{"compound": "monocation [Ce(C4H4O5)(H2O)6]⁺ in water solution", "system": "tricapped trigonal prismatic, doublet, ligand bound by 1 alcohol OH and 2 carboxyl O, protonated at coordinated alcohol O; ligand, in any protonation state: L-malate", "method": "ωB97M-V/SMD//B3LYP-D4 with no outer waters", "IAO partial charge of Ce [e]": 1.41, "intrinsic atomic orbital charge on the L-malate ligand [e]": -1.30, "average H2O ligand charge (IAO) [e]": 0.15, "IAO charge on the most positive H [e]": 0.427, "Ce spin population": 1.01}
{"compound": "aqueous [Ce(C7H3NO4)(H2O)6]⁺", "system": "capped square antiprismatic, doublet, ligand bound by 2 carboxyl O and 1 ring N; ligand, in any protonation state: dipicolinate", "method": "ωB97M-V/SMD//B3LYP-D4 with no outer waters", "IAO partial charge of Ce [e]": 1.39, "intrinsic atomic orbital charge on the dipicolinate ligand [e]": -1.29, "average H2O ligand charge (IAO) [e]": 0.15, "IAO charge on the most positive H [e]": 0.426, "Ce spin population": 1.01}
{"compound": "aqueous [Ce(SO4)(OH)(H2O)7]⁺", "system": "tricapped trigonal prismatic, singlet, ligand bound by 1 sulfuryl O; ligand, in any protonation state: sulfate", "method": "ωB97M-V/SMD//B3LYP-D4 with no outer waters", "IAO partial charge of Ce [e]": 1.37, "Σq_IAO over the SO4 ligand [e]": -1.37, "average H2O ligand charge (IAO) [e]": 0.17, "sum of IAO atomic charges over the OH ligand [e]": -0.21, "IAO charge on the most positive H [e]": 0.434}